Simulation summary

At the DFT (r2SCAN) level, Ag on Au's site in Au in Fm-3m (remark: the same calculation in PBEsol missed its lab check) shows a relaxation volume of -0.3 Å3, a biaxial strain coefficient of the formation energy, (111) plane, tensile strain positive of 2 meV/% and a dE_f/dε (uniaxial stress ∥ [100], tensile ε > 0) of 0 meV/%.
At the DFT (r2SCAN) level, Mn_Al substitution at the (101)[010] STGB in θ-CuAl$_{2}$ (1.08 solute atoms/nm²) (remark: a lower structure of the clean boundary exists) shows a shortest Mn-Cu contact of 2.66 Å, a shortest Mn-Al contact of 2.82 Å, an extra boundary-normal displacement of the grains compared with the clean boundary (positive = expansion) of -0.01 Å and a μ(Mn solute) of 3.89 Bohr magnetons.
At the PBEsol on r²SCAN geometries level, a recoiling N atom in AlN in P63mc (wurtzite structure, bonded to 4 Al, 192-atom cell at 0 K, kicked about 3° off [11-20], 38° from pointing at a bonded neighbour, on a line that passes 0.2 Å from the N atom 3.1 Å ahead, one trajectory after a recoil of 20.6 eV) (remark: not checked against measurements) shows a stored energy E$_{stored}$ of the displacement damage after structural relaxation of 8.49 eV.
At the BEEF-vdW on rev-vdW-DF2 geometries level, an ordered monolayer of the phosphonic acid C2H7O3P (R-PO(OH)2 → RPO3H* + H*, R = ethyl, H* on a surface anion) on bare (0001)-oriented α-Al$_{2}$O$_{3}$ substrate (remark: this kind of calculation missed its lab check; at one density or more, protons moved, so the layer isn't quite the equation's product; at one density or more, includes a rearrangement of the surface) shows a packing density with the lowest energy per molecule among 2.56, 3.41 and 5.11 of 2.56 molecules/nm².
According to RPBE, C$_{2}$H$_{2}$ on unpassivated NiAl(110) (not dissociated, surface concentration 1.08E14 cm-2) has a shortest bond from adsorbate C to surface Al of 2.04 Å.
According to DFT (r2SCAN), amorphous Mo2C (remark: not checked against measurements; a learned potential made the glass) has a density of 9.02 g/cm³ and a rough bulk modulus of 280 GPa.
At the PBE0-D3(BJ) level, the gas-phase reaction Ta(NEtMe)5 → Ta(NHMe)(NEtMe)4 + C2H4 (remark: not checked against measurements) shows a heat of reaction at 298 K (ΔH, negative if exothermic) of 81.5 kJ mol⁻¹ and a ΔS$_{rxn}$ at 298 K and 1 bar of 185 J/(mol K).
According to r²SCAN+rVV10, a freestanding Hf$_{0.5}$Zr$_{0.5}$O$_{2}$ membrane with (111) faces and 5 cation layers, derived from the polar oIII polymorph (Pca2_1) (clean slab, biaxial strain of -1.5%, polar axis along c, alternating Hf/Zr layers) (remark: not checked against measurements) has an average bond length d$_{avg}$ of O coordinated to 2 metal atoms at the surface with positive polarization charge of 2.02 Å, an average Bader charge on O atoms bonded to 2 cations at the positively polarized surface of -1.29 e, an average bond length d$_{avg}$ of O coordinated to 3 metal atoms at the surface with positive polarization charge of 2.16 Å, an average Bader charge on O atoms bonded to 3 cations at the positively polarized surface of -1.34 e, an average bond length d$_{avg}$ of O coordinated to 4 metal atoms at the surface with positive polarization charge of 2.17 Å and an average Bader charge on O atoms bonded to 4 cations at the positively polarized surface of -1.34 e.
According to optB88-vdW//r²SCAN+rVV10, the reaction MoCl5 → MoCl4* + Cl* at a full inhibitor layer of acetylacetone (enol) (bound by Hacac → C5H7O2* + ½ H2; 2.7 per nm²) on clean (110) surface of tungsten (slab cell with a surface area of 1.48 nm²) (remark: not checked against measurements; an unconfirmed saddle; other bonds change too; the inhibitors move aside, over an unknown barrier) has a transition-state energy relative to the separated reactants of -0.40 eV, an activation barrier relative to the adsorbed state of 0.68 eV and a change in transition-state energy on inhibition, inhibited minus uninhibited, most favourable site on each surface of 5.59 eV.
According to r²SCAN on r²SCAN+rVV10 geometries, a surface C atom (bonded to O and 3 Si; 2.2 Å below the adsorbate-free surface's top heavy atom) beside reacted F2 (split into F (on Si) and HF (with H from the slab, with no bond to the surface)) on 4H-SiC(0001) surface with one OH bonded to each topmost Si atom (at a coverage of 1.02/nm²) (remark: an idealized termination; other products may be lower) has a Q$_{Bader}$ of C (ground state) of -1.55 e and a net Bader charge of the core-ionized carbon atom, core-hole charge included of -1.46 e.
According to PBE0-D3(BJ)//ωB97X-D3(BJ), cleavage of the SbCl$_{2}$–NCO bond in gas-phase SbCl$_{2}$(NCO) (remark: not checked against measurements) has a ΔE$_{diss}$(0 K) of 3.32 eV.
At the optB88-vdW//rev-vdW-DF2 level, HCHO* ⟶ CH$_{2}$* + O* at the Si-terminated (011) facet of IrSi (lattice constants b < a < c) (remark: the same calculation in rev-vdW-DF2 missed its lab check) shows a reaction barrier measured from the adsorbed reactant of 1.14 eV and an energy of the activated complex relative to the reactant in the gas phase of -0.65 eV.